Crystal	Space group	Case	Theory	Result
Ca4GeS5	I4	(100) slab, 8.9 Å thick film	r²SCAN	mean distance to the nearest neighbour 2.618 Å; distance between the film's outermost nuclei 8.040 Å; shortest distance between two atoms 2.338 Å
Pt5Ge2	C2/c	(110) slab, 9.9 Å thick film	r²SCAN	mean distance to the nearest neighbour 2.436 Å; distance between the film's outermost nuclei 8.501 Å; shortest distance between two atoms 2.361 Å
MgRuCoSi	F-43m	(110) slab, 6.2 Å thick film	r²SCAN	mean distance to the nearest neighbour 2.440 Å; distance between the film's outermost nuclei 5.100 Å; shortest distance between two atoms 2.357 Å
Mg2LaZn2Sn2	R-3m	(11-20) slab, 4.7 Å thick film	r²SCAN	mean distance to the nearest neighbour 2.790 Å; distance between the film's outermost nuclei 2.876 Å; shortest distance between two atoms 2.507 Å
Hg3SeTe2	I-4m2	(100) slab, 9.1 Å thick film	GGA-PBEsol	mean distance to the nearest neighbour 2.693 Å; distance between the film's outermost nuclei 7.346 Å; shortest distance between two atoms 2.593 Å
Pt2NiCuAl6	P3m1	(11-20) slab, 6.2 Å thick film	r²SCAN	mean distance to the nearest neighbour 2.465 Å; distance between the film's outermost nuclei 4.369 Å; shortest distance between two atoms 2.375 Å
MoPtNi2	I4/mmm	(100) slab, 7.5 Å thick film	r²SCAN	mean distance to the nearest neighbour 2.501 Å; distance between the film's outermost nuclei 5.736 Å; shortest distance between two atoms 2.474 Å
YCuP	-	slab model of the (11-20) surface, thickness ≈ 8 Å, indices referred to the ordered cell, Ag substituted for the outermost Cu	GGA-PBEsol	mean distance to the nearest neighbour 2.462 Å; height between the outermost atoms 6.801 Å; distance from a replaced site to the nearest atom of the rest of the film 2.453 Å
ordered PbS0.6Te0.4	R-3m	(010) slab, 4.3 Å thick film	r²SCAN	mean distance to the nearest neighbour 2.810 Å; distance between the film's outermost nuclei 2.419 Å; shortest distance between two atoms 2.709 Å
VMo5	Cmmm	(100) slab, 8.8 Å thick film	r²SCAN	mean distance to the nearest neighbour 2.621 Å; distance between the film's outermost nuclei 6.496 Å; shortest distance between two atoms 2.593 Å
TaRu2In	P4/mmm	(110) slab, 6.7 Å thick film	r²SCAN	mean distance to the nearest neighbour 2.647 Å; distance between the film's outermost nuclei 5.207 Å; shortest distance between two atoms 2.586 Å
CsMoO3	P21/m	(110) surface, 8.0 Å film	r²SCAN	mean distance to the nearest neighbour 2.043 Å; distance between the film's outermost nuclei 7.065 Å; shortest distance between two atoms 1.730 Å
MoNiB2	Pnma	(001) slab, 13.4 Å thick film	r²SCAN	mean distance to the nearest neighbour 1.979 Å; distance between the film's outermost nuclei 12.40 Å; shortest distance between two atoms 1.773 Å
Mg4La2PtPd	Amm2	(010) surface, 6.4 Å film	r²SCAN	mean distance to the nearest neighbour 2.763 Å; distance between the film's outermost nuclei 4.292 Å; shortest distance between two atoms 2.657 Å
MgSiPAs	-	slab model of the (010) surface, t_film ≈ 8 Å, surface ∥ parent {110}_tet, Sb replacing the outermost As	GGA-PBEsol	mean distance to the nearest neighbour 2.361 Å; height between the outermost atoms 7.619 Å; distance from a replaced site to the nearest atom of the rest of the film 2.452 Å
LaYO3	P6/mmm	(10-11) slab, 8.1 Å thick film	HSE	mean distance to the nearest neighbour 2.232 Å; distance between the film's outermost nuclei 6.680 Å; shortest distance between two atoms 2.155 Å